DFT results

Q: What does DD-PBE0 give for interstitial Cl in amorphous In-Ga-Zn oxide (In:Ga:Zn = 1:4:1) (Fermi level at the conduction band minimum, against ½Cl2) (remark: a learned potential made the glass; not checked against measurements)?
A: The standard deviation of the formation energy over sites, charge state -1 is 0.56 eV.